First-principles data

formula & space group & theory & result \\
\hline
CuZnSc$_4$Mg$_4$ & Cmmm & SCAN+rVV10 & average DOS within approximately ±0.4 eV of the Fermi level 0.837 states/eV per atom \\
ZrSc$_2$Ba$_3$O$_9$ & P$\bar{3}$m1 & GGA-PBEsol & average DOS within approximately ±0.4 eV of the Fermi level 0.803 states/eV per atom; polycrystalline shear modulus in the Voigt-Reuss-Hill approximation 71.27 GPa; modulus of elasticity (Hill average) 181.9 GPa; elastic stiffness constant C$_{11}$ 225.6 GPa; elastic stiffness constant C$_{12}$ 84.32 GPa; elastic stiffness constant C$_{13}$ 96.51 GPa \\